Simulation summary

Formula & System & Method & Remark & (+2/0) defect level above E_V of β-Ga2O3 [eV] \\
\hline
V_O near the a-Al2O3/β-Ga2O3(-201) interface & 1.1 Å from interface 1 on the amorphous Al2O3 side & HISS & one site in one model; a lower structure may be missing; the same calculation in HSE06 missed its lab check & 4.33 \\